CaSn3Te4 (Pm-3m); HSE (remark: doubtful: it includes the strain energy of another functional's geometry); energy of mixing ΔE_mix (reference states: SnTe and CaTe, both in space group Fm3̄m): -21.05 meV/atom
CaZn₃O₄ (R3̄m, rhombohedral); GGA-PBEsol (remark: doubtful); m_h* (harmonic average over directions): 0.872 m_e
ordered Pd₄Te₀.₅S₀.₅ (P4̄, tetragonal), (001) in-plane biaxial strain of -2.4%; r²SCAN; minimum optical phonon frequency ω_min at the Γ point (imaginary modes negative): 60.29 cm-1
BeCd₃Te₂Se₂ (Cmm2, orthorhombic); r²SCAN; electron band mass: 0.13 m_e
Sc3Zn2Ge (P-3m1); GGA-PBEsol; enthalpy of formation: -0.55 eV/atom
Pb4ZnS4Te (Imm2); GGA-PBEsol; enthalpy of formation: -0.30 eV/atom
HfCr2SiC4 (P3m1); vdW-DF3-opt1; D(E) averaged from about 0.2 eV below to about 0.2 eV above E_F: 0.453 states/eV per atom
SrLiZn₂Ga (Imm2, orthorhombic); OFR2; V/N: 20.6 Å³ per atom
AlB2-type zirconium diboride (P6/mmm, hexagonal); rev-vdW-DF2; enthalpy of formation: -1.05 eV/atom; vs lab value: formation enthalpy = -322.59 kJ/mol (298 K)
In₃Ga₂Tl₂P₇ (R3m, rhombohedral); HSE; V/N: 24.6 Å³ per atom
ordered Ga₂Se₀.₅S₁.₅Te (Cm, monoclinic); GGA-PBEsol; V/N: 25.9 Å³ per atom
zinc-blende magnesium selenide (F4̄3m, cubic); PET-OMAD-S (machine-learned potential); V/N: 26.2 Å³ per atom
Ge3Si2C3 (Fmm2); MACE-MPA-0 (machine-learned potential); minimum optical phonon frequency ω_min at the Γ point (imaginary modes negative): 154.4 cm-1
MgLaLuSiO6 (R3); GGA-PBEsol; highest Γ-point phonon frequency of the simulation cell: 746.1 cm-1; energy of mixing ΔE_mix (reference states: MgLa₂SiO₆ and MgLu₂SiO₆, both in space group R3̄): 20.06 meV/atom
ordered In₀.₇₅Ga₀.₂₅As₀.₂₅Sb₀.₇₅ (R3m, rhombohedral); MACE-MPA-0 (machine-learned potential); minimum optical phonon frequency ω_min at the Γ point (imaginary modes negative): 30.88 cm-1
MgHg4Se5 (I-4m2); MS-B86bl (remark: doubtful: it includes the strain energy of another functional's geometry); enthalpy of formation: -0.39 eV/atom
Zn₃PI₃ (Pm, monoclinic); PET-MAD-S 1.6+D3(BJ) (machine-learned potential); minimum optical phonon frequency ω_min at the Γ point (imaginary modes negative): 39.37 cm-1
Ag₂CuAuGa₈ (I4/mmm, tetragonal); BEEF-vdW; D(E) averaged from about 0.4 eV below to about 0.4 eV above E_F: 0.347 states/eV per atom
Ag3O2 (R-3m); HSE; V/N: 17.5 Å³ per atom
t-zirconium dioxide, (100) in-plane biaxial strain of +2%; evGW0@PBEsol; calculated lowest direct band-gap energy E_dir: 6.033 eV; vs lab value: ZrO2 (tetragonal, P42/nmc): smallest direct gap = 5.87 eV (film, nanostructure, 5 nm layers in Al2O3 nanolaminate, Al2O3 absorption subtracted, optical transmission and reflection)
KLi2As (R3m); MS0 (remark: doubtful); m_h* (harmonic average over directions): 0.543 m_e
ordered SrSnAs₀.₇₅P₀.₂₅ (Cm, monoclinic); r²SCAN; D(E) averaged from about 0.4 eV below to about 0.4 eV above E_F: 0.436 states/eV per atom; highest Γ-point phonon frequency of the simulation cell: 275.8 cm-1
Ta₂Ga (P6₃/mmc, hexagonal); GGA-PBEsol; enthalpy of formation: -0.14 eV/atom
2H-tungsten diselenide, uniaxial strain ∥ [0001]: -1%; rev-vdW-DF2; ΔE vs. the undeformed cell: 0.406 meV/atom; uniaxial stress (tension positive): -0.539 GPa
MoPt₅ (P6̄2m, hexagonal); GGA-PBEsol; elastic modulus C33: 449.8 GPa; elastic modulus C44: 43.22 GPa; intraband plasma frequency ω_p (isotropic average): 3.960 eV; intraband plasma frequency ω_p (E ∥ ab): 4.359 eV; Drude plasma energy ħω_p along the c axis: 3.008 eV; ρ × λ (directional average): 9.460 10⁻¹⁶ Ω m²
Au₂NiIn (I4̄m2, tetragonal); GGA-PBEsol; compression modulus: 155 GPa
inverse perovskite Ti₃InN; GGA-PBEsol; V/N: 14.3 Å³ per atom
TaHfMoRh (P4mm, tetragonal); HSEsol; calculated bandgap: 0.00 eV
Lu₃BiO₄Br₄ (I4mm, tetragonal); SevenNet-l3i5+D3(BJ) (machine-learned potential); Voigt–Reuss–Hill shear modulus: 22.30 GPa; modulus of elasticity (Hill average): 56.22 GPa; highest Γ-point phonon frequency of the simulation cell: 607.7 cm-1; energy of mixing ΔE_mix (reference states: LuOBr and BiOBr, both in space group P4/nmm): 13.20 meV/atom; Hill-averaged Poisson ratio: 0.260
Ag₄NiAu (P4/mmm, tetragonal), fixed Rh₄NiAu cell; r²SCAN; average nearest-neighbor distance: 2.623 angstrom; ⟨d⟩ from the Ag site to its 12 NNs: 2.707 angstrom
Pb₃MgSe₂Te₂ (R3m, rhombohedral); LDA (remark: doubtful: it includes the strain energy of another functional's geometry); enthalpy of formation: -0.57 eV/atom
ilmenite-type LN (R3̄, rhombohedral), (0001) in-plane biaxial strain of +0.5%; r²SCAN; out-of-plane strain normal to (0001): -0.149 %